Computed values

1. NiCuIn4, (101) film, about 7 Å thick ({111} on the underlying cubic axes): rev-vdW-DF2 density of states within about 0.2 eV of the Fermi energy 0.496 states/eV per atom
2. Zr₃RhN (space group Cmcm), (110) slab, thickness t = 6.2 Å: MGGAC density of states within about 0.2 eV of the Fermi energy 0.439 states/eV per atom
3. YZrB4 (space group P6/mmm), (11-20) surface, 9.6 Å film: HSEsol density of states within about 0.2 eV of the Fermi energy 0.259 states/eV per atom
4. SrZn2Al5 (space group Immm): hybrid DFT (HSE06) density of states within about 0.2 eV of the Fermi energy 0.205 states/eV per atom
5. Bi₅Sb₇, slab cut parallel to the (010) plane, ~13 Å thick ({11-20} of the parent hexagonal lattice), outermost Sb replaced by Sn: DFT-PBEsol density of states within about 0.2 eV of the Fermi energy 0.439 states/eV per atom
6. Co₃Ga₂Al₂ (space group R3̄m), (0001) slab, thickness t = 12.8 Å: hybrid DFT (HSE06) density of states within about 0.2 eV of the Fermi energy 0.574 states/eV per atom
7. La3RhPt2Sn3 (space group P-62m), (10-10) surface, 19.7 Å film: DFT-PBEsol density of states within about 0.2 eV of the Fermi energy 0.458 states/eV per atom
8. Mg₄AgGa₅ (space group P4/mmm), (101) slab, thickness t = 8.9 Å: hybrid DFT (HSE06) density of states within about 0.2 eV of the Fermi energy 0.329 states/eV per atom
9. Hf₂AlN MAX phase: DFT (r2SCAN) density of states within about 0.2 eV of the Fermi energy 0.333 states/eV per atom
10. Hf₂IrSi₂ (space group P4/mbm), (100) slab, thickness t = 9.3 Å: optPBE-vdW (remark: doubtful) density of states within about 0.2 eV of the Fermi energy 0.377 states/eV per atom
11. Zr₅Cu₂Al (space group I4/mmm), (100) slab, thickness t = 6.4 Å: hybrid DFT (HSE06) density of states within about 0.2 eV of the Fermi energy 0.722 states/eV per atom
12. CaMgYZn (space group F4̄3m), (110) slab, thickness t = 10.4 Å: DFT (LDA) density of states within about 0.2 eV of the Fermi energy 0.906 states/eV per atom
13. SrRu₂SiP (space group I4mm), (100) slab, thickness t = 8.2 Å: optB86b-vdW density of states within about 0.2 eV of the Fermi energy 0.612 states/eV per atom
14. Ta₃Ag₂ (space group I4/mmm): DFT (r2SCAN) density of states within about 0.2 eV of the Fermi energy 0.566 states/eV per atom
15. ScVB₄, slab cut parallel to the (112̄0) plane, thickness of about 8 Å, with substitution of the outermost Sc by Ti: DFT (r2SCAN) density of states within about 0.2 eV of the Fermi energy 0.471 states/eV per atom
16. YAu₄Sn (space group P4/mmm), (110) slab, thickness t = 10.3 Å: hybrid DFT (HSE06) density of states within about 0.2 eV of the Fermi energy 0.333 states/eV per atom
17. LaRhIn (space group P6̄2m), (101̄0) slab, thickness t = 13.1 Å: DFT (r2SCAN) density of states within about 0.2 eV of the Fermi energy 0.692 states/eV per atom
18. Pt₃AuSb₈ (space group R3̄), (0001) slab, thickness t = 7.5 Å: DFT (r2SCAN) density of states within about 0.2 eV of the Fermi energy 0.675 states/eV per atom
19. Y₃Ru₂Ni (space group P4/mmm), (101) slab, thickness t = 9.6 Å: r²SCAN+rVV10 density of states within about 0.2 eV of the Fermi energy 0.629 states/eV per atom
20. Y3Ni2AuIn3 (space group P-62m): AM05 density of states within about 0.2 eV of the Fermi energy 0.669 states/eV per atom
21. Ru3RhCo3 (space group R3m), (11-20) surface, 3.9 Å film: DFT (r2SCAN) density of states within about 0.2 eV of the Fermi energy 1.154 states/eV per atom, degree of spin polarisation around E_F -31.79 %, max. atomic spin moment m_s 2.155 μB
22. Ir3Si, (101) film, about 11 Å thick, with Pt for the outermost Ir: optB88-vdW (remark: doubtful: the average over energy may be far from the value at the Fermi level itself, and can even change the other way) density of states within about 0.2 eV of the Fermi energy 0.803 states/eV per atom
23. MgEr₂ (space group I4/mmm): HISS density of states within about 0.2 eV of the Fermi energy 0.757 states/eV per atom, degree of spin polarisation around E_F -24.01 %, max. atomic spin moment m_s 2.809 μB
24. Ca4Pt2Pd (space group R-3m): MS1 density of states within about 0.2 eV of the Fermi energy 0.312 states/eV per atom
25. WPtAu (space group P4/nmm): TM density of states within about 0.2 eV of the Fermi energy 0.437 states/eV per atom
26. L10 TaIr, (110) slab, thickness t = 4.0 Å: mBEEF density of states within about 0.2 eV of the Fermi energy 1.060 states/eV per atom
27. MgPt₂Al (space group P4/mmm), (110) slab, thickness t = 6.1 Å: r²SCAN+SOC density of states within about 0.2 eV of the Fermi energy 0.436 states/eV per atom
28. CaMgAu₂ (space group P4/mmm): HISS+SOC density of states within about 0.2 eV of the Fermi energy 0.303 states/eV per atom, mean carrier speed at the Fermi energy 9.852 10⁵ m/s
29. La2AsTe (space group P4/mmm), (110) surface, 12.5 Å film: DFT (r2SCAN) (remark: doubtful) density of states within about 0.2 eV of the Fermi energy 0.371 states/eV per atom
30. Pt₅In (space group C2/m): r²SCAN-L density of states within about 0.2 eV of the Fermi energy 0.912 states/eV per atom
31. TiVGe (space group I4/mmm), (001) slab, thickness t = 6.9 Å: DFT (r2SCAN) density of states within about 0.2 eV of the Fermi energy 0.782 states/eV per atom
32. YScAs (space group P4/nmm), (100) slab, thickness t = 8.1 Å: MS-PBEl density of states within about 0.2 eV of the Fermi energy 1.017 states/eV per atom